Simulation summary

| compound | space group | system | functional | remark | result |
|---|---|---|---|---|---|
| Au2CuKS2 | P2/c, No. 13 | - | DFT (r2SCAN) | - | E_form -0.55 eV/atom |
| LuHf3N5 | Cm | - | r2SCAN+rVV10 | - | magnetic moment 0.00 μ_B/atom |
| V2MnO7 | C2, No. 5 | element: H | r2SCAN+U | - | average H binding energy at interstitial sites 1.59 eV/atom; volume expansion upon H insertion 9.8 %; moles of H atoms taken up per mole of host formula units 1; decomposition energy after filling with hydrogen (negative if stable) 4 meV per atom; average binding energy Eb of the hydrogen filling the structure 1.59 eV |
| AuPtMgGd3 | P3m1, No. 156 | - | DFT (r2SCAN) | - | E_form -0.71 eV/atom |
| Hg2NaO2I | P6222, No. 180 | - | r2SCAN+rVV10 | - | E_form -0.84 eV/atom |
| Li2C12ICl | P3, No. 143 | - | DFT (r2SCAN) | - | magnetic moment 0.00 μ_B/atom |
| NbNiSr2O6 | I4/mmm, No. 139 | - | DFT (r2SCAN) | - | magnetic moment 0.00 μ_B/atom |
| Fe8Ba3Ge3As5 | Amm2, No. 38 | - | DFT (r2SCAN) | - | largest atomic magnetic moment 2.88 Bohr magnetons; magnetization 0.00 T; abs(P(EF)) 0.0 %; magnetic energy difference ΔE = E_other − EFM (lowest-energy other order) -152 meV per magnetic atom |
| AsP3S4 | R3m, No. 160 | - | r2SCAN+D4 | - | E_form 0.02 eV/atom |
| Gd2CH2 | P-3m1, No. 164 | - | DFT (r2SCAN) | - | largest atomic magnetic moment 6.89 Bohr magnetons; magnetization 2.24 T; abs(P(EF)) 99 %; magnetic energy difference ΔE = E_other − EFM (lowest-energy other order) 4.3 meV per magnetic atom |
| VAl3O6 | R-3, No. 148 | - | DFT (PBE) | - | magnetic moment 0.00 μ_B/atom |
| Li5Lu2B2 | P-6m2 | - | DFT (PBE) | metallic, and in good metals electrons carry most of the heat | Debye average elastic wave velocity (vm) 2.20 km/s; longitudinal sound velocity along the fastest direction 5.27 km/s; lowest elastic wave velocity along any direction 1.35 km/s; characteristic acoustic impedance of the polycrystalline material 15.1 MRayl; minimum lattice thermal conductivity at 300 K (Cahill model) 0.62 W/(m·K) |